First-principles data

Bi-IV [Cmce] by r2SCAN+rVV10 -> ρλ along the worst axis 15.2 ×10⁻¹⁶ Ω m²
NaOsAsO6 [C2] by HSE06 -> largest absolute integrated magnetization in any Os atomic sphere 0.80 μ_B, largest absolute integrated magnetization in any O atomic sphere 0.11 μ_B
VPd5Zn4 [P4/mmm] by r2SCAN -> number of electrons in occupied 3d states per V atom 3.8, centroid of the occupied V 3d PDOS (E_F = 0) -1.62 eV, number of electrons in occupied 4d states per Pd atom 9.5, centroid of the occupied Pd 4d PDOS (E_F = 0) -3.40 eV, number of electrons in occupied 3d states per Zn atom 10, centroid of the occupied Zn 3d PDOS (E_F = 0) -7.50 eV
LaV3O9 [P21/m] by r2SCAN -> C44 39.8 GPa, C55 38.4 GPa, C66 9.5 GPa, C15 -24.3 GPa, C25 -28.4 GPa, C35 -23.8 GPa
Ni2Pd3Cu4 [C2/m] by r2SCAN -> largest magnetic moment from the spin density integrated over an atomic sphere 0.75 μ_B
Rh4Cu2B3 [Amm2] by r2SCAN -> number of electrons in occupied 4d states per Rh atom 8.2, centroid of the occupied Rh 4d PDOS (E_F = 0) -3.38 eV, number of electrons in occupied 3d states per Cu atom 9.8, centroid of the occupied Cu 3d PDOS (E_F = 0) -2.65 eV, number of electrons in occupied 2p states per B atom 2.3, centroid of the occupied B 2p PDOS (E_F = 0) -4.65 eV
La2AgIn [P4/mmm] by r2SCAN -> indium electric field gradient (V_zz) -10.0 ×10²¹ V/m², In quadrupolar asymmetry parameter η_Q 0.00, In quadrupolar coupling constant C_Q (absolute value) 187 MHz, highest NQR transition frequency for In 31.2 MHz
Ag2Ga3Al3 [C2/m] by r2SCAN -> unscreened free-electron (Drude) plasma energy 7.87 eV, lowest of the three principal unscreened plasma energies 6.19 eV, ħω of the lowest plasmon 13.60 eV, negative of the ratio of the real to the imaginary part of the permittivity at 633 nm 1.2, solar absorptance α_s (opaque) 17 %, daylight transmission at 10 nm thickness 12 %